Simulation summary

formula & symmetry & theory & result & expt. \\
\hline
wolfram (W) & - & DFT-PBEsol & density of states within about 0.2 eV of the Fermi level 0.460 states/eV per atom; mean Fermi velocity 8.230 10⁵ m/s; shear modulus (Hill average) 157.9 GPa; Young's modulus (Hill average) 407.5 GPa; elastic constant C11 547.7 GPa; elastic constant C12 212.5 GPa & shear modulus = 150 GPa (soft), Young's modulus = 407 GPa (bcc, 293 K), C11 = 501 GPa (bcc), C12 = 204.37 GPa (cubic, single crystal, 297 K) \\
tetragonal Co$_{2}$GdKO$_{6}$ & P4/mmm & DFT-PBEsol & density of states within about 0.2 eV of the Fermi level 0.696 states/eV per atom; spin polarisation near the Fermi level -57.18 %; largest spin moment on one atom 6.786 μB & - \\